Calculated properties

Ti5Ta3N4 (P4mm), substitutional Cl on the N site (site 4 of 4), 1 in 16 / HSE06 hybrid DFT (remark: doubtful: it includes the strain energy of another functional's geometry) / ΔE_sub 4.98 eV